Computed values

| formula | space group | case | method | remark | result |
|---|---|---|---|---|---|
| zb Zn0.67Mg0.33O with 2.08% anion substitution by S | - | zero pressure, one Zn32Mg16O47S SQS | r2SCAN+rVV10 | not checked against measurements | a lattice parameter 4.558 Å |
| bismuth at the Σ13 (431)[-111] symmetric tilt boundary of body-centered cubic Mo | - | one segregated atom for every 1.01 nm² of boundary | RPBE | only its sign in r2SCAN was checked against measurements | Rice-Wang ΔW_sep per solute, no solute migration to a better surface site after cleavage (< 0 embrittling) -2.45 eV |
| HfZrO4 | Pc | nitrogen substituting for oxygen (N_O), polar orthorhombic phase, Hf and Zr in alternate (001) planes, charge +2, at a 3-fold site of O, C1 symmetry, local vibrational mode: the only one, mainly a stretch of O-N | DFT-r2SCAN | its lab check passed, but had no case like this | harmonic frequency 965 1/cm; harmonic vibrational frequency with the defect's ¹⁴N replaced by ¹⁵N 947 1/cm; harmonic LVM frequency with one ¹⁶O located 1.40 Å from the defect N replaced by ¹⁸O 940 1/cm |
| monoclinic ZrO2 | P21/c | Mg on Zr's site, net spin 0 μB at charge 0 and 1 μB at charge -1 | DFT-r2SCAN | one charge is never the lowest (negative U) | configuration coordinate displacement ΔQ for the 0/-1 transition 5.28 amu^½ Å; largest atomic displacement between the 0 and -1 charge states 0.80 Å |
| gaseous FeF2(CO)2 | - | name: dicarbonyldifluoroiron | G0W0@ωB97X-D3(BJ)//ωB97X-D3(BJ) | not checked against measurements | binding energy of the occupied level numbered 7 from the HOMO, degenerate sets counted once 13.2 eV; binding energy of the occupied level numbered 8 from the HOMO, degenerate sets counted once 13.6 eV; binding energy of the occupied level numbered 9 from the HOMO, degenerate sets counted once 13.7 eV; binding energy of the occupied level numbered 10 from the HOMO, degenerate sets counted once 14.4 eV; binding energy of the occupied level numbered 11 from the HOMO, degenerate sets counted once 14.8 eV; binding energy of the occupied level numbered 12 from the HOMO, degenerate sets counted once 15.8 eV |
| gaseous HfEtCl2 | - | name: dichloro(ethyl)hafnium | binary-encounter-Bethe (BEB) theory on G0W0 levels//ωB97X-D3(BJ) | not checked against measurements | total ionisation cross section σ_ion for 8 eV electrons 0.0683 Å²; total ionisation cross section σ_ion for 10 eV electrons 0.391 Å²; total ionisation cross section σ_ion for 12 eV electrons 0.934 Å²; total ionisation cross section σ_ion for 15 eV electrons 3.35 Å²; total ionisation cross section σ_ion for 20 eV electrons 7.74 Å²; total ionisation cross section σ_ion for 30 eV electrons 13.3 Å² |
| C vacancy near the SiO2/4H-SiC(11-20) interface | - | in 4H-SiC, 0.7 Å from interface 1, site coordinated by 4 Si | DFT-HSE06 | one site in one model | total spin moment in charge state -1 1 μB; closest Si–Si distance across the vacancy at charge -1 2.51 Å; maximum Hirshfeld spin moment on a single atom (Si), charge state -1 0.39 μB |
| SiH3CH3 adsorbed on Co/Si-terminated CoSi(100) precovered with 3.4 CH2CHCH2 per nm² | - | 1.17 nm² cell | rev-vdW-DF2 | this method missed its lab check on clean surfaces; the layer rearranges into a higher form than its reference, and a lower one may exist; it may split as it lands | change in adsorption energy relative to the clean surface (positive = weaker binding) 0.52 eV |
| amorphous InGaZnO4 with 6.9 OH per nm² | - | C atom (bonded to 3 H and C; one of 6 alike) of intact adsorbed SiH2(NHtBu)2, coverage 0.43 per nm² | HSE06 ΔSCF on r2SCAN+rVV10 geometries | not checked against measurements; one small patch, and a learned potential made the glass; the surface is metastable, as it has a lower form; a bond of the surface opens | core-level C 1s binding-energy shift (relative to C bonded to 3 H and C in gaseous SiH2(NHtBu)2) -0.48 eV |
| amorphous In-Ga-Zn oxide (In:Ga:Zn = 1:1:2) | - | Ga atom (bonded to 4 O; 2.92 Å from the defect) at interstitial H (charge +1; as a hydroxyl; nearest metals Ga at 2.5 Å, In at 2.6 Å, In at 2.7 Å, Ga at 2.9 Å and Zn at 3.0 Å) | LAK on r2SCAN geometries | such values missed their lab check; a learned potential made the glass; the sign means little, as η is near 1 | ⁷¹Ga C_Q -11.3 MHz |
| wurtzite AlN | P63mc | Hf on Al's site next to a vacancy of N, charge -2, atom: N with 3 Al at 1.85 to 1.89 Å and 1 Hf at 2.18 Å, 2.2 Å from the defect | HSE06 ΔSCF on r2SCAN geometries | such values missed their lab check | N 1s core-level shift relative to the perfect crystal -1.30 eV |
| Si3N4/GaN stack with interfaces on the polar GaN faces | - | N atom (bonded to 3 Si at 1.72 to 1.79 Å; 4.8 Å from the defect's centre; 5.3 Å into the amorphous Si3N4 from the interface at the N face (000-1) of GaN) at an N vacancy (charge +1; 5.1 Å into the amorphous Si3N4 from the interface at the Ga face (0001) of GaN) in a stack | PBEsol ΔSCF on HSE06 geometries | atoms' shifts narrowly missed their lab check; one small model of the interface; includes a wider rearrangement of the stack; atoms move off their sites; a lower structure may be missing | defect-induced shift in the N 1s binding energy of the same atom 0.10 eV; initial-state N 1s binding energy shift relative to the same atom in the defect-free structure 0.13 eV; final-state term of ΔE_B(N 1s) relative to the same atom in the defect-free model -0.03 eV |
| the reaction Ta(CH3O)5(NH2)* → Ta(CH3OH)(CH3O)4(NH)* on N-terminated ε-TaN(10-11) | - | - | r2SCAN+rVV10//rev-vdW-DF2 | this method puts whole depositions too far uphill | reaction energy with each species adsorbed separately 0.17 eV |
| HfF4(100) | - | ligand transfer F* + Al(CH3)3 → CH3* + AlF(CH3)2, which hands CH3 to a top Hf atom (originally bonded to 6 F; already with 2 CH3 in place of as many F), 1.52 nm² cell | ωB97M-V//r2SCAN+rVV10 | not checked against measurements; the ligand ends on another atom; the product has a lower form | overall reaction energy, separated reactants to separated products 1.36 eV |
| hydroxylated monoclinic HfO2(-111), with 2.3 terminal OH and 2.3 bridging OH per nm² | - | surface Hf atom (bonded to 7 O, and to Br of the adsorbate; 2.2 Å below the adsorbate-free surface's top heavy atom; one of 2 alike) beside intact adsorbed SiBr4, coverage 0.76 per nm² | r2SCAN+rVV10 | partly dissociated, with a bond stretched by over 18%; at best metastable, as a reacted form is lower | smallest bond length d(Hf–O) 2.04 Å; distance from Hf to its farthest bonded O neighbor 2.26 Å; length of the Hf-Br bond to the adsorbed species 3.34 Å |
| amorphous In-Zn-O with In:Zn = 1:2 | - | Zn atom (bonded to 4 O; 2.50 Å from the defect) at interstitial H (charge -1; as a hydroxyl; nearest metals Zn at 2.5 Å, Zn at 2.5 Å, In at 2.7 Å, In at 2.9 Å and Zn at 3.0 Å) | HSE06 on r2SCAN geometries | such values missed their lab check; a learned potential made the glass; it may ionize in a larger cell; metals trap two of the electrons, and in HSE06 such forms are almost never as stable as charge +1; includes a lasting rearrangement of the glass | ⁶⁷Zn NMR quadrupolar coupling parameter C_Q 18.2 MHz |
| near-interfacial As vacancy in the HfO2/GaAs(001) heterostructure (Ga-terminated substrate) | - | interface 1, upper (001) surface of GaAs, cation-terminated, adjoining HfO2: site 1.8 Å within GaAs, bonded to 4 Ga | TASK | one site in one model; one charge is only metastable; the defect moves or rebonds away from this site; not converged with the cell's size; the same calculation in HSE06 missed its lab check | E_t − E_v (-3/-4), GaAs 2.63 eV |
| silanol-terminated SiO2(101) in the α-cristobalite structure, α_OH = 4.9 OH/nm² (single silanols only) | - | reaction O-GaEt2* + O3 → O-GaEt(OOOEt)* (oxidant's insertion; following O-H* + GaEt3 → O-GaEt2* + C2H6; the grafted Ga is bonded to one O and one OH of the surface), A = 1.63 nm² per surface cell | r2SCAN+rVV10 | the saddle covers only a later part of the step | R(Ga-O) in the transition-state geometry, new bond 1.88 Å; R(C-O) in the transition-state geometry, new bond 2.89 Å; TS bond length of the Ga–C bond that is cleaved 2.79 Å; lower bound on ν‡ (imaginary mode, absolute value) 61 1/cm |
| amorphous Ga-Zn-O with Ga:Zn = 1:5 | - | O atom (neighbours Zn at 1.80 Å (which has 3 O), Ga at 1.91 Å (4 O), Zn at 2.08 Å (4 O); 2.21 Å from the defect) at an O vacancy (charge +2; the missing O was bonded to 1 Ga and 3 Zn; nearest metals Ga at 2.0 Å, Zn at 2.1 Å, Zn at 2.6 Å, Zn at 2.7 Å and Ga at 3.2 Å), 1 eV smearing, energy calibration from the experimental ZnO peak position | r2SCAN with a full core hole | such values missed their lab check; a learned potential made the glass | rising-edge energy at 0.25 Mb in the O K-edge absorption spectrum 531.45 eV; absorption-weighted mean photon energy ⟨E⟩ at the O K edge from 528 to 548 eV 538.85 eV; photon energy of the 1st of 4 absorption maxima at the oxygen K edge 533.0 eV; position of the 2nd of 4 oxygen K-edge absorption peaks 535.4 eV; O K-edge absorption peak energy (3rd of 4 peaks) 543.4 eV; O K-edge XAS peak position (4th of 4 peaks) 547.0 eV |
| a bilayer of SnSSe (Se-Sn-S from the bottom) on SnSSe (S-Sn-Se from the bottom) in AbC AcB stacking | - | sites lettered from the bottom, anions in capitals | rev-vdW-DF2 | not checked against measurements | VBM relative to the vacuum level above -6.434 eV; E_CBM w.r.t. the vacuum above the top surface -5.737 eV |
| tetragonal IrO2 | P42/mnm | Pd impurity, chemical potentials bounded by the elemental phases or spontaneous vacancy formation, competing compounds not considered | PBEsol on r2SCAN geometries | not checked against measurements | equilibrium interstitial diffusion activation energy Q in the Ir-rich limit, measured from its lowest-energy site 4.19 eV; equilibrium interstitial diffusion activation energy Q in the O-rich limit, measured from its lowest-energy site 6.84 eV |
| orthorhombic RhSi | Pnma | Na impurity, chemical potentials bounded by the elemental phases or spontaneous vacancy formation, competing compounds not considered | RPBE on r2SCAN geometries | the same calculation in r2SCAN missed its lab check; this route is in doubt | equilibrium E_a for Si-vacancy-assisted diffusion from the ground-state site, Rh-rich 1.83 eV; equilibrium activation energy Q for diffusion via Si vacancies in the Si-rich limit, measured from its lowest-energy site 4.66 eV |
| WSe2 | - | W recoil, 2H polytype, 6-fold Se-coordinated, 150-atom supercell at 0 K, r2SCAN+rVV10 lattice constants, recoil ~3° off a bond axis, pointing towards that neighbour, 3° from the nearest bond direction, 131° from the c axis, impact parameter 0.1 Å to the Se atom 2.5 Å ahead, single trajectory at a 17.2 eV recoil | HSE06 on r2SCAN geometries | not checked against measurements | highest potential energy of any trajectory frame, referenced to the ideal crystal 15.65 eV |
| cubic NiSi2 | Fm-3m | vacancy-mediated migration of silver, initial Ag substitution on the Ni sublattice with an Ni vacancy, most stable pair places Ag on a Si site, chemical-potential bounds set by the pure elements or zero vacancy formation energy, no other compounds considered | DFT-r2SCAN | this method missed its lab check; an upper bound; diffusion in real samples may be far faster | diffusion activation energy at the equilibrium vacancy concentration under Ni-rich conditions 4.40 eV; diffusion activation energy at the equilibrium vacancy concentration under Si-rich conditions 4.06 eV |
| Si | - | nickel interstitial defect complexed with an arsenic substitutional (Ni_i–As_Si), net magnetization 0 μB (q = +1), 1 μB (q = 0) | HISS | the pair isn't bound at some charges; depends on the cell's size | configuration coordinate displacement ΔQ for the +1/0 transition 0.47 amu^½ Å; largest atomic displacement between the +1 and 0 charge states 0.05 Å |
| gaseous InBr3(py) | - | name: tribromo(pyridine)indium | binary-encounter-Bethe (BEB) theory on G0W0 levels//ωB97X-D3(BJ) | not checked against measurements | total ionisation cross section σ_ion for 12 eV electrons 2.03 Å²; total ionisation cross section σ_ion for 15 eV electrons 6.43 Å²; total ionisation cross section σ_ion for 20 eV electrons 13.1 Å²; total ionisation cross section σ_ion for 30 eV electrons 21.9 Å²; total ionisation cross section σ_ion for 50 eV electrons 28.6 Å²; total ionisation cross section σ_ion for 70 eV electrons 29.6 Å² |
| bare Al(111) | - | Cl atom (in Cl3Si; bonded to Si; one of 3 alike) of the adsorbed product of the step SiCl4 → SiCl3* + Cl*, coverage 0.91 per nm² | r2SCAN+rVV10 | the product may have lower forms | Cl-Si bond distance 2.08 Å; height above the topmost non-hydrogen atom of the adsorbate-free surface 3.4 Å |
| amorphous In-Ga-Zn-O (In:Ga:Zn = 10:1:1) | - | In atom (bonded to 6 O; 3.50 Å from the defect) at interstitial H (charge -1; as H on metal; nearest metals In at 1.9 Å, In at 2.1 Å, Ga at 2.3 Å, Ga at 2.6 Å and In at 2.8 Å) | HSE06 on r2SCAN geometries | such values missed their lab check, which had only other elements; a learned potential made the glass; usually not the lowest form at this charge | ¹¹⁵In quadrupolar coupling constant C_Q 119 MHz |
| reaction Ru(CH2CHCHCH2)(PhEt)* → Ru(PhEt)* + CH2CHCHCH2* on Ru(0001) precovered with 7.5 O per nm² | - | 1.59 nm² cell, PhEt: ethylbenzene | r2SCAN+rVV10//rev-vdW-DF2 | the same calculation in rev-vdW-DF2 missed its lab check on clean surfaces' barriers; an adsorbate's ring lies on the surface, and has nearly left its metal; an adsorbed state may be short-lived; the barrier may be far too high, as the path may not begin at the reactant's lowest pose; DFT didn't follow the whole path; the saddle is mainly another motion than the bond's breaking | reaction barrier measured from the adsorbed reactant 2.47 eV |
| near-interface V_O–H defect in an a-Al2O3/ML WSe2 stack | - | 1.7 angstroms inside the Al2O3 (amorphous) from interface 1 | r2SCAN+rVV10 | one site in one model; not checked against measurements | energy of the passivation reaction with H2 molecules as the atom reservoir, Fermi level at the mid-gap of monolayer WSe2, exothermic < 0 -0.56 eV |
| Si(OH)3-H with its Si-H bond oxidized by H2O2 and F⁻ in aqueous solution | - | stepwise oxidation mechanism, with 3 additional explicit waters, etchant as a preformed complex at 1 M | ωB97M-V/SMD//B3LYP-D4 | this method missed its lab check; probably too high, as this functional overestimates saddles with a long O-O bond | overall free-energy barrier ΔG‡ (25 °C, largest climb from the reactants or any earlier minimum) 103.1 kJ/mol; log₁₀(k_TST/s⁻¹) per bond (25 °C, [preassociated etchant] = 1 M) -5.3 |
| parallel-stacked WSi2N4 bilayer on the sliding path from AbBcBbA BcCaCcB to AbBcBbA CaAbAaC stacking | - | +4% in-plane biaxial strain, sites labeled bottom to top, uppercase for anions and lowercase for cations | DFT (LDA) | not checked against measurements | lattice parameter fixed to that of the isolated monolayer at the same strain 3.000 Å; change in the electrostatic potential step (top vacuum minus bottom vacuum) -469.0 mV; magnitude of ΔP_2D/2 on switching (out-of-plane dipole per unit area) 2.077 pC/m; energy barrier for interlayer sliding 15.39 meV per unit cell; sliding energy barrier per unit area 1.974 meV/Å^2; critical shear stress for interlayer sliding 577 MPa |